Calculated properties

At the DD-RSH-CAM level, K on Zr's site in ZrO2 [Pca21] (remark: this charge state isn't settled) shows a distance from the K atom to its nearest neighbour, O (charge -3) of 2.30 Å and a displacement of the K atom from the lattice site (charge -3) of 0.10 Å.

At the HSE06 level, K on the Si site in Si2ON2 [Cmc2_1] shows a distance from the K atom to its nearest neighbour, O (charge -2) of 2.32 Å, a displacement of the K atom from the lattice site (charge -2) of 2.19 Å, a distance from the K atom to its nearest neighbour, O (charge -3) of 2.31 Å and a displacement of the K atom from the lattice site (charge -3) of 2.12 Å.

At the HSE06 level, K on the Hf site in HfO2 [Pca2_1] (remark: this charge state isn't settled) shows a distance from the K atom to its nearest neighbour, O (charge +3) of 2.35 Å, a displacement of the K atom from the lattice site (charge +3) of 0.52 Å, a distance from the K atom to its nearest neighbour, O (charge -1) of 2.40 Å, a displacement of the K atom from the lattice site (charge -1) of 0.45 Å, a distance from the K atom to its nearest neighbour, O (charge -3) of 2.28 Å and a displacement of the K atom from the lattice site (charge -3) of 0.09 Å.

At the r²SCAN level, interstitial K in α-Ga2O3 [R-3c] shows a distance from the K atom to its nearest neighbour, O (charge +1) of 2.25 Å.

According to r²SCAN, K on the In site in c-In2O3 (8a site, CN = 6 (O), d_avg = 2.18 Å) (remark: this charge state isn't settled) has a distance from the K atom to its nearest neighbour, O (charge -1) of 2.48 Å, a displacement of the K atom from the lattice site (charge -1) of 0.11 Å, a distance from the K atom to its nearest neighbour, O (charge -2) of 2.49 Å and a displacement of the K atom from the lattice site (charge -2) of 0.01 Å.

According to DD-RSH-CAM, the K interstitial in zircon-type ZrSiO4 (remark: this charge state isn't settled) has a distance from the K atom to its nearest neighbour, O (charge -1) of 2.19 Å.

At the r²SCAN level, K on the Y site in cubic Y2O3 (8a site, CN = 6 (O), d_avg = 2.28 Å) shows a distance from the K atom to its nearest neighbour, O (charge -1) of 2.56 Å and a displacement of the K atom from the lattice site (charge -1) of 0.01 Å.

According to DD-RSH-CAM, the K interstitial in rutile SnO2 has a distance from the K atom to its nearest neighbour, O (charge +1) of 2.22 Å.

At the HSE06 level, K on the Bi site in Aurivillius-phase SrBi2Ta2O9 [Cmc2_1] (remark: this charge state isn't settled) shows a distance from the K atom to its nearest neighbour, O (charge -2) of 2.65 Å and a displacement of the K atom from the lattice site (charge -2) of 0.57 Å.

At the DD-RSH-CAM level, K on the In site in ZnInGaO4 [R3m] shows a distance from the K atom to its nearest neighbour, O (charge 0) of 2.38 Å, a displacement of the K atom from the lattice site (charge 0) of 0.25 Å, a distance from the K atom to its nearest neighbour, O (charge -1) of 2.47 Å, a displacement of the K atom from the lattice site (charge -1) of 0.17 Å, a distance from the K atom to its nearest neighbour, O (charge -2) of 2.48 Å and a displacement of the K atom from the lattice site (charge -2) of 0.06 Å.